When ZnRhLa$_3$ [C2/m] is calculated with r²SCAN, the formation energy is -0.46 eV per atom. We ran HSE on NaAlNbP$_3$O$_{12}$ [R3c] and found that its computed least direct gap is 4.32 eV and its computed band gap with spin-orbit coupling is 4.30 eV. When Ag2CdSnSeS3 [Cm] is calculated with r2SCAN+rVV10, the bulk over shear modulus is 4.51, the longitudinal sound speed is 3.79 km/s, the transverse sound speed is 1.57 km/s, the mean sound speed is 1.78 km/s, the Debye temperature is 181 K and the minimum lattice thermal conductivity is 0.45 W/(m K). We ran r²SCAN on Mg4Zn2Ga5 [P2/m] and found that its elastic constant (C11) is 90.8 GPa, its elastic constant (C12) is 49.0 GPa, its elastic constant (C13) is 47.3 GPa, its elastic constant (C22) is 71.6 GPa, its elastic constant (C23) is 44.3 GPa and its elastic constant (C33) is 98.9 GPa. When BiVTi [I4/mmm] is calculated with r2SCAN+rVV10, the electrons per atom (filled shells, Bi 6p) is 3.4 and the band centre from the Fermi level (filled shells, Bi 6p) is -2.74 eV. We ran r2SCAN+rVV10 on C$_{34}$H$_{30}$N$_4$O$_2$ [P-1] and found that its formation energy is -0.07 eV per atom. When TiAu4 [Immm] is calculated with r²SCAN, the interband ε2 (3 eV) is 23 and the interband ε2 (5 eV) is 6.6. When cesium metazirconate [Cmcm] is calculated with GW (G0W0 from r2SCAN), the computed band gap is 6.16 eV. We ran r2SCAN+rVV10 on C$_6$H$_4$Ag$_2$N$_4$ [P2$_1$/c] and found that its elastic constant (C46) is 9.6 GPa. We ran r²SCAN on CoZnSn [P21/m] and found that its quadrupole coupling size (Zn) is 17.5 MHz, its highest NQR line (Zn) is 4.70 MHz, its field gradient Vzz (Sn) is -19.2 ×10²¹ V/m² and its field gradient's asymmetry (Sn) is 0.28. We ran r2SCAN+rVV10 on K9BiP4S16 [P21212] and found that its nearest neighbours (P–S) is 2.02 Å, its nearest neighbours (Bi–S) is 2.84 Å and its nearest neighbours (K–S) is 3.16 Å. When UGd$_2$O$_6$ [Immm] is calculated with r2SCAN shifted to the HSE06 gap, the refractive index at 589 nm (along a) is 2.39, the refractive index at 589 nm (along b) is 2.37 and the refractive index at 589 nm (along c) is 2.42. When Zn$_2$FeP$_2$O$_8$ [P-1] is calculated with r2SCAN+U, the electron density of states mass is 0.27 m_e, the effective density of conduction states at 300 K is 3.6e+18 per cm³, the distance to the next conduction band of its spin is 2.11 eV, the distance to the conduction bottom of the other spin is 0.16 eV, the hole mass is 33 m_e and the hole density of states mass is 15 m_e. We ran r²SCAN on PdNbHf$_2$ [P4/mmm] and found that its quadrupole coupling size (Nb) is 77.3 MHz, its highest NQR line (Nb) is 12.9 MHz, its field gradient Vzz (Pd) is -10.1 ×10²¹ V/m², its field gradient's asymmetry (Pd) is 0.00, its quadrupole coupling size (Pd) is 162 MHz and its highest NQR line (Pd) is 48.5 MHz. When Pt$_3$MnTi$_2$ [P4/mmm] is calculated with r²SCAN, the states at the Fermi level is 0.42 per eV per atom. When Ta2MnPt9 [P4/mmm] is calculated with r²SCAN, the shear modulus is 113 GPa, the Young's modulus is 295 GPa, the Poisson ratio is 0.31, the density is 19.4 g/cm³, the hydrostatic bulk modulus is 254 GPa and the universal anisotropy index is 0.22.